DFT results

| crystal | symmetry | case | functional | remark | result |
|---|---|---|---|---|---|
| amorphous InGaZnO₄ quenched at 3 K/ps | - | O atom (bonded to 2 In and 1 Ga; 3.30 Å from the defect) at an O vacancy (charge 0; the missing O was bonded to 1 In, 1 Ga and 2 Zn; nearest metals In at 1.5 Å, Ga at 1.8 Å, Zn at 2.2 Å, Zn at 2.7 Å and Ga at 3.5 Å) | DFT-r2SCAN | not checked against measurements; a learned potential made the glass; includes a lasting rearrangement of the glass; with the core hole its sign may differ | initial-state O 1s core-level binding energy shift relative to the O average in the defect-free film -0.54 eV; O 1s binding energy shift without final-state effects, relative to the same atom in the absence of the defect 0.10 eV |
| P21/c-phase ZrO₂ with 6.25% of cation sites Y, 3.12% of cation sites Ti and 1.56% of O sites vacant to compensate charge | - | zero stress, one Zr₂₉Y₂TiO₆₃ special quasirandom structure (SQS) | DFT-PBEsol | not checked against measurements | energy relative to the polar orthorhombic Pca2_1 phase -48.8 meV per formula unit |
| gas-phase negative ion formation via e⁻ + WSCl₂ → WCl₂⁻ + S | - | - | r2SCAN-D4//ωB97X-D3(BJ) | not checked against measurements; a ground state's spin is unsure | thermodynamic energy threshold E_thr at 0 K 4.09 eV |
| gaseous TeF⁻ | - | singlet, anion of: tellurium monofluoride | ωB97X-D3(BJ) | - | Hirshfeld charge on Te -0.65 e; Hirshfeld charge on F -0.35 e |
| freestanding (001)-oriented HfO₂ thin film 6 cation layers thick, cut from the ferroelectric orthorhombic Pca2_1 phase | - | polar axis [001], adsorbed species: NH₂⁻ (positive face) and H⁺ (negative face), 1 each per 26 Å² | HSE06 on r2SCAN+rVV10 geometries | not checked against measurements | surface energy per unit area (mean of both faces, relative to the crystal and free NH3 at 0 K) 1.4 J/m2; ΔE vs. bulk m-phase (P21/c) and free NH₃ at 0 K 460.0 meV per cation; energy of the uncleaved crystal above the bulk monoclinic phase (space group P21/c) 72.4 meV per cation |
| diamond (carbon) | - | interstitial K atom (Kᵢ) | DFT-r2SCAN | - | QTAIM charge of the K atom with the defect in the +1 charge state 0.54 e; QTAIM charge of the K atom with the defect in the 0 charge state 0.49 e |
| moly disilicide | I4/mmm | unsupported 2.96-nm-thick nanosheet with (101) faces, made, 30-atomic-layer slab, both surfaces Si-terminated, unrelaxed spacing of 0.99 Å to the subsurface Mo layer, T = 300 K, transport along [11̄1̄] | PBEsol on rescaled r2SCAN geometries | not checked against measurements | G_ball/W (ΔE_F = -0.2 eV) 7.98 G₀/nm; G_ball/W (ΔE_F = -0.1 eV) 8.16 G₀/nm; G_ball/W (ΔE_F = +0.1 eV) 7.99 G₀/nm; G_ball/W (ΔE_F = +0.2 eV) 6.82 G₀/nm |
| gas-phase oxidative addition Ir(Me-amd)(CO)2 + H2 → IrH2(Me-amd)(CO)2 | - | Me-amd: N,N'-dimethylacetamidinate | transition-state theory with Eckart tunneling on ωB97M-V//ωB97X-D3(BJ) | this method missed its lab check on rates; may be far slower at low pressure | base-10 logarithm of the high-pressure-limit probability of reaction per collision at 100 °C -14.1; base-10 logarithm of the high-pressure-limit probability of reaction per collision at 200 °C -11.8; base-10 logarithm of the high-pressure-limit probability of reaction per collision at 300 °C -10.4; base-10 logarithm of the high-pressure-limit probability of reaction per collision at 400 °C -9.3 |
| gaseous SnCl3 | - | name: tin trichloride | binary-encounter-Bethe (BEB) theory on Hartree-Fock orbitals with an ωB97M-V threshold | not checked against measurements | total electron impact ionisation cross-section at 10 eV 0.0340 Å²; total electron impact ionisation cross-section at 12 eV 0.232 Å²; total electron impact ionisation cross-section at 15 eV 1.50 Å²; total electron impact ionisation cross-section at 20 eV 4.77 Å²; total electron impact ionisation cross-section at 30 eV 8.90 Å²; total electron impact ionisation cross-section at 50 eV 12.0 Å² |
| Ag | Fm-3m | Ni on Ag's site | RPBE + defect scattering theory | - | dilute-limit defect resistivity per at.% 0.641 μΩ cm per at.% |
| CH₃CH₂CH₂(a) → CH₃CHCH₂(a) + H(a) on the Al-terminated (001) face of θ-CuAl₂ | - | - | optB88-vdW//rev-vdW-DF2 | the same calculation in rev-vdW-DF2 missed its lab check | forward activation barrier from the adsorbed reactant 1.07 eV |
| the gas-phase dissociative ionization e⁻ + CFBrI2 → CBrI2⁺ + F + 2 e⁻ | - | - | r2SCAN-D4//ωB97X-D3(BJ) | - | thermodynamic energy threshold E_thr at 0 K 11.72 eV |
| pair of neutral Kr atoms in vacuum | - | lowest electronic state found, head-on collision, vs. center-of-mass energy | scalar-relativistic r2SCAN | this method missed its lab check on noble gases' repulsion below 80 eV | distance of closest approach at 1 eV 2.677 Å; distance of closest approach at 3 eV 2.341 Å; distance of closest approach at 10 eV 1.946 Å; distance of closest approach at 30 eV 1.564 Å; distance of closest approach at 100 eV 1.171 Å; distance of closest approach at 300 eV 0.875 Å |
| monoclinic (P21/c) ZrO2 with Mn on 9.38% of the cation sites and compensating vacancies on 4.69% of the O sites | - | stress-free, one quasi-random Zr29Mn3O61 cell | DFT-PBEsol | not checked against measurements | min(a_pc, b_pc, c_pc) 5.147 Å; intermediate edge length of the pseudocubic cell 5.176 Å; longest pseudocubic lattice constant 5.303 Å |
| alpha-cristobalite SiO₂ (101) surface bearing 4.9 F per square nanometre | - | ligand transfer F* + SiCl(CH3)3 → Cl* + SiF(CH3)3, which hands Cl to a top Si atom (originally bonded to 3 O and 1 F), 1.63 nm² supercell | r2SCAN+rVV10 | - | r(Cl-Si) at the TS, bond formed 2.39 Å; r(Si-F) at the TS, bond formed 2.02 Å; r(Si-Cl) at the TS, bond broken 2.60 Å; r(F-Si) at the TS, bond broken 1.69 Å; lower bound on the barrier's imaginary frequency along the reaction coordinate at the transition state 136 cm⁻¹ |
| bare Ir(111) slab | - | Cl atom (bonded to Ti) of intact adsorbed TiCl4, adsorbate coverage of 0.98 per nm² | r2SCAN ΔSCF on r2SCAN+rVV10 geometries | its lab check passed, but had no case like this | binding energy of the Cl 2p3/2 photoemission line (zero at the Fermi level, calibrated using one measured line) 197.75 eV |
| (0001)-oriented β-Si₃N₄ with 6.0 NH₂ and 6.0 NH surface species per nm² | - | band of the rock of NH2 bonded to Si (the higher in wavenumber of 2 such; 5 modes per cell) at the reacting site after the step N-MoF5* + N2H4 → N-MoF4(NHNH2)* + HF (earlier: MoF6 binds at N-H and loses F as HF; one surface proton had also moved), 1.5 nm² surface cell | DFT-PBEsol | not checked against measurements; the product may have lower forms; less sure, as it couples to atoms that were held | IR intensity per cell from the dynamic dipole normal to the surface 9.1 km/mol |
| gaseous HfH | - | name: hafnium monohydride | binary-encounter-Bethe (BEB) theory on Hartree-Fock orbitals with an ωB97M-V threshold | not checked against measurements; its ionization threshold is unsure; Hartree-Fock's electronic state may differ from DFT's | electron-impact ionisation rate coefficient for Maxwellian electrons at kT = 2 eV 1.6e-15 m³/s; electron-impact ionisation rate coefficient for Maxwellian electrons at kT = 3 eV 7.1e-15 m³/s; electron-impact ionisation rate coefficient for Maxwellian electrons at kT = 5 eV 2.7e-14 m³/s; electron-impact ionisation rate coefficient for Maxwellian electrons at kT = 10 eV 8.5e-14 m³/s |
| elementary step Al(CH₃)₂F* → Al(CH₃)₂* + F* at the Al/Ni-terminated (110) surface of NiAl | - | - | r2SCAN+rVV10//rev-vdW-DF2 | this method puts whole depositions too far uphill | energy of reaction with all species adsorbed separately 0.64 eV |
| CH₂NH₂ adsorbate on RuAl(100), Al-terminated | - | - | RPBE//rev-vdW-DF2 | the same calculation in rev-vdW-DF2 missed its lab check | E_form (ref. CH₄(g), NH₃(g), H₂(g)) 0.77 eV |
| reaction NH3* → NH2* + H* on Ru(0001) precovered with 1.3 dmpd per nm² | - | 1.59 nm² cell, dmpd: 2,4-dimethylpentadienyl | RPBE//rev-vdW-DF2 | the clean surface's cell may differ in width | transition-state destabilization relative to the clean surface, both energies referenced to the gas (positive = less stable) 0.16 eV |
| bare GaN(101̄0) slab | - | etch step (*N)2(*NCl)GaCl → the surface without it + GaCl(g) (GaCl leaving; once the site has reacted with 1 Cl2), cell area 0.99 nm² | RPBE//r2SCAN+rVV10 | not checked against measurements; the product is barely a minimum | desorption energy of the gas-phase product 2.00 eV |
| O dangling bond (one Hf back-bond) near the a-HfO₂/1L-WS₂ interface | - | z = 2.0 Å into amorphous HfO₂, with z = 0 at interface 1 | r2SCAN+rVV10 | one site in one model; one charge is only metastable; the same calculation in HSE06 missed its lab check | (+1/0) charge transition level above the VBM of monolayer WS₂ -0.11 eV |
| Si(100)-(2×1), with one Cl on each dimer atom | - | etch step Cl2(g) → Cl (near the surface, with no covalent bond to it) + Cl (on a further Si), with none of the surface's bonds parted (the first reaction of Cl2 near the Si-Ge back bond of (*Ge)SiCl3; once the site has reacted with 2 Cl2; Ge in place of two of the site's Si neighbours), 1.18 nm² cell | rev-vdW-DF2//r2SCAN+rVV10 | r2SCAN+rVV10 missed its lab check on barriers; a higher saddle may lie on the way; another bond may react more easily; includes the strain of a crowded layer | ΔE‡ relative to the adsorbed state 1.11 eV; transition-state energy vs. reactants at infinite separation 0.94 eV; overall barrier (largest rise from any state to a later one) 1.14 eV |
| amorphous Al2O3 with 7.2 OH per nm² | - | reaction OH* + Hthd → thd* + H2O (Hthd = 2,2,6,6-tetramethyl-3,5-heptanedione (enol)), 2.22 nm² cell | HSE06-D3(BJ)//r2SCAN+rVV10 | not checked against measurements; one patch of a glass that a learned potential made; the slab has a lower form | ΔE_r for forming the adsorbed products from the non-interacting reactants -1.23 eV; overall reaction energy, separated reactants to separated products -0.61 eV; product desorption energy 0.63 eV |
| amorphous Si₂N₂O substrate exposing 1.7 NH₂, 3.4 OH and 3.4 NH sites per square nanometer | - | reaction Ru(tmm)(CO)3 → Ru(tmm)(CO)2* + CO (Ru(tmm)(CO)3 = tricarbonyl(trimethylenemethane)ruthenium), surface cell area 1.18 nm² | r2SCAN+rVV10 | one patch of a glass that a learned potential made; the slab has a lower form | q_B(reacting O, TS) from Bader charge analysis -1.45 e; q_B(reacting Ru, TS) from Bader charge analysis 0.90 e; q_B(reacting C, TS) from Bader charge analysis 1.09 e |
| gaseous IrO2Cl | - | name: chlorodioxoiridium | ωB97M-V//ωB97X-D3(BJ) | not checked against measurements; unsure, as CCSD(T) disagrees | vertical electron affinity 2.36 eV |
| amorphous indium-zinc oxide (1:3 In:Zn) | - | Zn atom (bonded to 5 O; to 4 O without the defect; 3.03 Å from the defect) at interstitial H (charge -1; as H on metal; nearest metals Zn at 1.6 Å, Zn at 1.9 Å, In at 2.9 Å, Zn at 3.0 Å and Zn at 3.0 Å) | DFT-r2SCAN | not checked against measurements; a learned potential made the glass; usually not the lowest form at this charge; without the cell's charged background, about 0.2 eV higher per unit of positive charge; with the core hole its sign may differ | initial-state Zn 1s core-level binding energy shift relative to the Zn average in the defect-free film -0.32 eV; Zn 1s binding energy shift without final-state effects, relative to the same atom in the absence of the defect -0.39 eV |
| intermetallic RbHg₂ | Imma | r2SCAN-relaxed structure, a < b < c | LAK + Boltzmann transport with a constant mean free path | the same calculation in r2SCAN missed its lab check | ordinary low-field Hall coefficient R_H for B ∥ a at 295 K (negative for electrons) -2.77 ×10⁻¹⁰ m³/C; 295 K ordinary Hall coeff. (low field, B along b, − for electrons, + for holes) -6.64 ×10⁻¹⁰ m³/C; ordinary Hall coefficient R_0 in the low-field limit (T = 295 K, H ∥ c, negative for electrons) -2.68 ×10⁻¹⁰ m³/C; directional mean of the ordinary Hall coefficient for ω_cτ ≪ 1 at 295 K (R_H < 0 for electrons) -4.03 ×10⁻¹⁰ m³/C |
| CH₃CH₂C* on TiSi₂(131) (C54 phase, Si/Ti termination, cell with a < b < c) | - | - | rev-vdW-DF2 | - | net QTAIM charge on the adsorbate -1.81 e; adsorbate-induced work function change, one adsorbate per 1.11 nm² -0.43 eV; highest adsorbate normal-mode frequency (harmonic approximation) 2998 cm⁻¹ |
| fourth transition state in the aqueous cleavage of the In-P bond of In(OH)2(H2O)-PH2 (a cluster model of InP) by acetic acid | - | 3 further explicit waters, etchant at 1 mol/L, a path on which the metal first binds the new group; at this point: In-P breaks | B3LYP-D4/C-PCM | - | In-P bond distance (bond to the leaving group) 3.770 Å; magnitude of the imaginary wavenumber 42 cm⁻¹ |
| Cl-for-O substitution in amorphous Ga-Zn oxide with 1 Ga to every 2 Zn | - | O site originally coordinated by Ga (1.85 Å) and three Zn (1.97, 2.02 and 2.12 Å) | HSE06 (relaxed in HSE06) | a learned potential made the glass; not checked against measurements; one site in one model; the ion has left its site, so it's more like an interstitial near a neutral vacancy | (+/-) CTL below the CBM 0.00 eV |